cubic SrTiO3 in Pm-3m, interstitial Cl / r²SCAN (remark: the guest may have taken a host atom's site) / Bader charge on Cl for defect charge state q = +1: -0.71 e / Bader charge on Cl for defect charge state q = -1: -0.71 e
alpha-germanium telluride, interstitial Cl / r2SCAN+rVV10 (remark: the guest may have taken a host atom's site) / Bader charge on Cl for defect charge state q = -1: -0.67 e